## gas-phase dissociative electron attachment e⁻ + n-C6H14 → CH3CH2CHCH2CH2CH3⁻ + H, parent molecule: hexane
r2SCAN-D4//ωB97X-D3(BJ) results
remark: not checked against measurements
thermochemical onset at 0 K: 4.07 eV

## electron-impact dissociative attachment of CI₂ gas forming CI and I⁻
B2GP-PLYP-D3(BJ)//ωB97X-D3(BJ) results
remark: not checked against measurements
thermochemical onset at 0 K: -0.83 eV